Ti₃Pd₇ (P4/mmm, No. 123), (001)-oriented surface by r2SCAN -> surface formation energy 1.70 J/m^2
TaMo2Be2 (P4/mbm) by r2SCAN (remark: −2.45 eV on another face) -> ΔE_N* (r2SCAN) -2.69 eV
rocksalt zirconium mononitride (Fm3̄m, No. 225), face: (1 1 1), rich: N by r2SCAN -> (111) surface energy for the lowest-energy termination under the most N-rich conditions 1.22 J/m^2, work function Φ of the lowest-energy (111) surface termination under the most N-rich conditions 5.94 eV
YRe2 (P63/mmc) by r²SCAN+rVV10 -> shear modulus 57 GPa, Young's modulus E 156 GPa
Lu2Mo3O12 (Pbcn), V on Lu's site by derived from HSE06, and from the study of a defect (r²SCAN, against HSE06's band edges) -> absolute energy offset of the vanadium acceptor level from the closer of the valence and conduction band edges 1.24 eV
Sr₂Sn (Pnma, No. 62) by r2SCAN -> magnetization M 0.00 μB per atom
Er₃CuGe₃ (C2/m, No. 12) by r2SCAN (remark: 4f moments left out) -> magnetization M 0.00 μB per atom
Lu₇Ni₂Te₂ (Imm2, No. 44), (001)-oriented surface, treated as non-magnetic by PBEsol -> surface formation energy 1.02 J/m^2
Rb₂InGe₄As₇ (Cm, No. 8) by r2SCAN -> crystal density 4.58 g cm⁻³, cohesive energy per atom 3.13 eV/atom
Au₄Hg₉ (I4̄3m, No. 217) by r2SCAN -> ΔH_f 0.09 eV/atom
triclinic CaSi₂O₅, interstitial Na by r²SCAN, against HSE06's band edges -> defect donor level below the conduction band edge 1.54 eV, depth of the defect's deepest level from the nearer band edge 1.54 eV
TbLu (P6̄m2, No. 187), (101̄2)-oriented surface by r2SCAN -> surface formation energy 1.15 J/m^2
ScNiB₃ (Cmcm, No. 63), (010)-oriented surface by the study of adsorption in HSE06 (starting from r²SCAN's structures) -> E_ads(H) from HSE06 -0.928 eV, HSE06 adsorption energy of CO -1.58 eV, difference in adsorption energy (H minus CO) at the HSE06 level 0.65 eV
Hf12TiN7 (R-3), interstitial Co by PBEsol -> binding energy of an extra cobalt atom to the host lattice -1.38 eV, lattice volume expansion due to a single cobalt interstitial 13.3 Å3, Co-induced change in net cell magnetic moment (one atom added) 0.00 μ_B
Ca2GeO4 (Pbam) by the study of doping limits (r²SCAN, against HSE06's band edges) -> p-type doping limit relative to the valence band maximum 1.42 eV, n-type dopability limit below the conduction-band minimum (CBM) 0.83 eV
K₂HfSe₃ (Cmc2₁, No. 36), (100)-oriented surface by r²SCAN+rVV10 -> surface formation energy 0.30 J/m^2
YTeF (Cmcm), (041) surface by r2SCAN -> surface formation energy 0.44 J/m^2
In₂AsP (P4̄m2, No. 115) by r2SCAN -> donor level depth E_C − E_D (hydrogenic model) 2.7 meV, a_B* of a hydrogen-like donor 187.0 Å, ε_static (point-charge screening) 14.3
Rb₂AgIn₇ (P4̄m2, No. 115), (104)-oriented surface by r2SCAN -> surface formation energy 0.46 J/m^2
Na₂AlBO₄ (I4̄, No. 82), treated as non-magnetic by r2SCAN -> calculated electronic band gap 5.47 eV
Co2Sn13 (P-1), (010) surface, no spin by r2SCAN -> E_vac − E_F 4.32 eV
MnZr(BO₃)₂ (R3̄, No. 148) by r²SCAN+U -> calculated electronic band gap 3.69 eV
Y36W5SbO72 (P-1) by r2SCAN -> V/N 13.5 Å3/atom
Sc₆O (P3̄1m, No. 162), (21̄1̄1)-oriented surface by r²SCAN+rVV10 -> surface formation energy 1.36 J/m^2